First-principles data

PBE predicts that LaPd5 (P6/mmm) (-1.5% biaxial strain in the (0001) plane) has an electronic density of states near the Fermi level (within about 0.2 eV) of 0.793 states/eV per atom, an energy difference ΔE with respect to the unstrained lattice of 5.946 meV atom⁻¹ and a ⟨σ∥⟩ (tension positive) of -3.641 GPa.
rSCAN predicts that alpha-MoSi2 (I4/mmm) (at 16 GPa) has an electronic density of states near the Fermi level (within about 0.2 eV) of 0.072 states/eV per atom.
r²SCAN predicts that FeNiPdPt (Pmmm, no. 47) ([010] axis strained uniaxially by +2%) has an electronic density of states near the Fermi level (within about 0.2 eV) of 0.548 states/eV per atom, an average Fermi velocity of 4.058 10⁵ m/s, a spin polarization near the Fermi level of -58.43 % and a largest on-site spin moment of 3.573 μ_B.
When unstrained ZrN (cubic rocksalt, Fm-3m) is measured, the shear modulus is 157 GPa. When unstrained ZrN (fcc, Fm-3m) is measured, the Young's modulus is 510 GPa. LDA gives ZrN (zirconium mononitride) (Fm-3m, no. 225) (fixed TiN cell) an electronic density of states near the Fermi level (within about 0.2 eV) of 0.247 states/eV per atom, an average Fermi velocity of 12.55 10⁵ m/s, a Hill-averaged shear modulus GH of 268.4 GPa, a Young's modulus (Voigt–Reuss–Hill average) of 714.8 GPa, an elastic constant C11 of 1604 GPa and an elastic constant C12 of 259.5 GPa.
PBEsol predicts that Ba2O6ReTi (Fm-3m, no. 225) (fixed Sr2TiReO6 cell) has an electronic density of states near the Fermi level (within about 0.2 eV) of 0.406 states/eV per atom.
rev-vdW-DF2 predicts that Hf2Si4TiZr (Pm, no. 6) has an electronic density of states near the Fermi level (within about 0.2 eV) of 0.261 states/eV per atom.
LDA predicts that Pd3Te (Fm-3m, no. 225) has an electronic density of states near the Fermi level (within about 0.2 eV) of 0.430 states/eV per atom and an average Fermi velocity of 6.862 10⁵ m/s.
PBE predicts that Nb2C (niobium subcarbide) (P-3m1, no. 164) (at 6 gigapascals) has an electronic density of states near the Fermi level (within about 0.2 eV) of 0.458 states/eV per atom, an average Fermi velocity of 3.019 10⁵ m/s, a free-carrier plasma energy in the ab plane of 3.076 eV, a directionally averaged resistivity–mean free path product of 20.60 10⁻¹⁶ Ω m², a ρ0λ within the basal plane of 20.78 10⁻¹⁶ Ω m² and a ρλ product along [001] of 20.25 10⁻¹⁶ Ω m².
PBE predicts that AgBaCuO5Y (P4mm, no. 99) (remark: doubtful) has an electronic density of states near the Fermi level (within about 0.2 eV) of 0.441 states/eV per atom.
LDA+SOC gives BN2Sc (P-6m2, no. 187) an electronic density of states near the Fermi level (within about 0.2 eV) of 0.467 states/eV per atom and an average Fermi velocity of 1.791 10⁵ m/s.
AM05 predicts that ordered Ta0.2Nb0.8N (R-3m, no. 166) (at 12 gigapascals) (remark: doubtful) has an electronic density of states near the Fermi level (within about 0.2 eV) of 0.402 states/eV per atom.
PBEsol gives Fe2MnNi3 (Pmmm, no. 47) (+1.5% biaxial (100) strain at constant perpendicular cell length) an electronic density of states near the Fermi level (within about 0.2 eV) of 1.055 states/eV per atom, a spin polarization near the Fermi level of 23.91 %, a largest on-site spin moment of 2.473 μ_B, an energy difference ΔE with respect to the unstrained lattice of 6.277 meV atom⁻¹ and a ⟨σ∥⟩ (tension positive) of 5.939 GPa.
AM05 predicts that As2Nb3P2Ta (Pmm2, no. 25) ([001] axis strained uniaxially by -1.2%) has an electronic density of states near the Fermi level (within about 0.2 eV) of 0.168 states/eV per atom, an energy difference ΔE with respect to the unstrained lattice of 1.468 meV atom⁻¹ and a σ (uniaxial, tension positive) of -2.420 GPa.
PBEsol gives ordered W0.8Mo0.2N (Amm2, no. 38) ([010] axis strained uniaxially by +2%) an electronic density of states near the Fermi level (within about 0.2 eV) of 0.533 states/eV per atom.
LAK gives Hf6CN3 (Pm) (-1.5% biaxial strain in the (100) plane) an electronic density of states near the Fermi level (within about 0.2 eV) of 0.315 states/eV per atom.
PBEsol gives CoNiPdPt (Pm, no. 6) an electronic density of states near the Fermi level (within about 0.2 eV) of 1.254 states/eV per atom, a spin polarization near the Fermi level of -63.48 % and a largest on-site spin moment of 1.897 μ_B.
PBEsol predicts that O6RuSr2Zr (I4/m, no. 87) has an electronic density of states near the Fermi level (within about 0.2 eV) of 0.269 states/eV per atom, a spin polarization near the Fermi level of -94.66 % and a largest on-site spin moment of 1.388 μ_B.
r²SCAN predicts that hexagonal Co2Ge (P63/mmc) (at 4.5 GPa) has an electronic density of states near the Fermi level (within about 0.2 eV) of 0.872 states/eV per atom.
LAK gives ordered Sn0.5Ge0.5 (R-3m, no. 166) (remark: doubtful) an electronic density of states near the Fermi level (within about 0.2 eV) of 0.011 states/eV per atom.
PBE+D3(BJ) predicts that ordered SnS0.5Se1.5 (P3m1, no. 156) (fixed W2SSe3 cell) has an electronic density of states near the Fermi level (within about 0.2 eV) of 0.515 states/eV per atom.
PBEsol predicts that Mn3NiP (P4/mmm, no. 123) (remark: not the ground state) has an electronic density of states near the Fermi level (within about 0.2 eV) of 0.905 states/eV per atom, a spin polarization near the Fermi level of -38.16 % and a largest on-site spin moment of 4.043 μ_B.
PBE gives Au7Zn (P2/m, no. 10) ([010] axis strained uniaxially by +0.75%) an electronic density of states near the Fermi level (within about 0.2 eV) of 0.290 states/eV per atom.
r²SCAN predicts that HfN3TiZr (P3m1, no. 156) has an electronic density of states near the Fermi level (within about 0.2 eV) of 0.340 states/eV per atom.
r2SCAN+rVV10 predicts that NiPdPt2Si4 (Pm, no. 6) has an electronic density of states near the Fermi level (within about 0.2 eV) of 0.260 states/eV per atom.